Computed values

Task: estimate the HSE06 result for LiScPb2O6 (#146).
Answer: theoretical minimum direct band gap 2.281 eV

Q: What does PBEsol give for Sr4Sb2O (I4mm)?
A: The theoretical minimum direct band gap is 0.999 eV.